First-principles data

Crystal, Space group, Theory, Result
C2H2KN5O2, No. 14, r²SCAN + spin-orbit coupling, valence-band spin splitting 0.00 meV; spin-splitting parameter α of the valence band 0.00 eV Å; CB spin splitting 0.00 meV; spin-splitting coefficient αCB 0.00 eV Å
Na2In2SnSe6, C2/m, r²SCAN + spin-orbit coupling, valence-band spin splitting 0.00 meV; spin-splitting parameter α of the valence band 0.00 eV Å; CB spin splitting 0.00 meV; spin-splitting coefficient αCB 0.00 eV Å
Cu2Au2Se7, P-1, r²SCAN + spin-orbit coupling, valence-band spin splitting 0.00 meV; spin-splitting parameter α of the valence band 0.00 eV Å; CB spin splitting 0.00 meV; spin-splitting coefficient αCB 0.00 eV Å
LiTl4I5, R-3m, r²SCAN + spin-orbit coupling, valence-band spin splitting 0.00 meV; spin-splitting parameter α of the valence band 0.00 eV Å; CB spin splitting 0.00 meV; spin-splitting coefficient αCB 0.00 eV Å
Cs2PdI2Cl4, No. 139, r²SCAN + spin-orbit coupling, valence-band spin splitting 0.00 meV; spin-splitting parameter α of the valence band 0.00 eV Å; CB spin splitting 0.00 meV; spin-splitting coefficient αCB 0.00 eV Å
C12H10Cl2N2S2, No. 9, r²SCAN + spin-orbit coupling, valence-band spin splitting 0.00 meV; CB spin splitting 1 meV
K7SrLu2B15O30, No. 155, r²SCAN + spin-orbit coupling, valence-band spin splitting 11 meV; spin-splitting parameter α of the valence band 0.11 eV Å; CB spin splitting 0.00 meV
ordered Rb1.5Na0.5AuP, No. 6, r²SCAN + spin-orbit coupling, valence-band spin splitting 0.00 meV; spin-splitting parameter α of the valence band 0.08 eV Å; CB spin splitting 8 meV; spin-splitting coefficient αCB 0.47 eV Å
C14H12ClNO, Pc, r²SCAN + spin-orbit coupling, valence-band spin splitting 0.00 meV; CB spin splitting 0.00 meV
C3H8S2, No. 14, r²SCAN + spin-orbit coupling, valence-band spin splitting 0.00 meV; spin-splitting parameter α of the valence band 0.00 eV Å; CB spin splitting 0.00 meV; spin-splitting coefficient αCB 0.00 eV Å
Pb2Sb2O7, No. 46, r²SCAN + spin-orbit coupling, valence-band spin splitting 0.00 meV; CB spin splitting 34 meV
C15H10BrFO2S, P-1, r²SCAN + spin-orbit coupling, valence-band spin splitting 0.00 meV; spin-splitting parameter α of the valence band 0.00 eV Å; CB spin splitting 0.00 meV; spin-splitting coefficient αCB 0.00 eV Å
Na2PdCl6, No. 148, r²SCAN + spin-orbit coupling, valence-band spin splitting 0.00 meV; spin-splitting parameter α of the valence band 0.00 eV Å; CB spin splitting 0.00 meV; spin-splitting coefficient αCB 0.00 eV Å
C34H31NO2, P1, r²SCAN + spin-orbit coupling, valence-band spin splitting 0.00 meV; CB spin splitting 0.00 meV
C18H17NO4, No. 4, r²SCAN + spin-orbit coupling, valence-band spin splitting 0.00 meV; CB spin splitting 0.00 meV
C13H13F3O2, P-1, r²SCAN + spin-orbit coupling, valence-band spin splitting 0.00 meV; spin-splitting parameter α of the valence band 0.00 eV Å; CB spin splitting 0.00 meV; spin-splitting coefficient αCB 0.00 eV Å